{"formula": "(010) orthorhombic MgY₃Pd₂CuAl₂ surface", "sg": "Amm2", "case": "slab thickness = 12.3 Å", "xc": "HSE06", "calculated band gap [eV]": 0.00}
{"formula": "(110) orthorhombic Ga₂NP surface", "sg": "Pmc2₁", "case": "slab thickness = 6.1 Å", "xc": "LDA", "calculated band gap [eV]": 1.75}
{"formula": "Co3Ni2O8", "sg": "C2/m", "case": "(100) surface, 13.3 Å film", "xc": "PBEsol", "calculated band gap [eV]": 0.00}
{"formula": "BaPdAs", "case": "slab model of the (11-20) surface, about 9 Å thick, with cobalt in place of the outermost palladium", "xc": "PBEsol", "calculated band gap [eV]": 0.00}
{"formula": "Ca3TeC3", "sg": "P-6m2", "xc": "r2SCAN", "calculated band gap [eV]": 1.03}
{"formula": "(010) monoclinic B₃PAsSb surface", "sg": "Cm", "case": "slab thickness = 8.5 Å", "xc": "HSE06", "calculated band gap [eV]": 1.27}
{"formula": "monoclinic WSnS₂Te₂", "sg": "Cm", "case": "atomically thin sheet, 1-layer slab", "xc": "r2SCAN", "calculated band gap [eV]": 0.00}
{"formula": "monoclinic ZnSbTe₂Cl", "sg": "C2/m", "xc": "HISS", "calculated band gap [eV]": 1.46}